Computed values

Calculations on a Ga dangling bond back-bonded to three As atoms near the Al$_{2}$O$_{3}$/In$_{0.5}$Ga$_{0.5}$As(110) interface (0.8 Å deep in In$_{0.5}$Ga$_{0.5}$As from interface 2, the bottom (110) face of In$_{0.5}$Ga$_{0.5}$As in contact with Al$_{2}$O$_{3}$) with HISS (remark: one site in one model; shallow levels aren't counted) yield an equilibrium defect charge state across the full band gap of In$_{0.5}$Ga$_{0.5}$As of 1 e.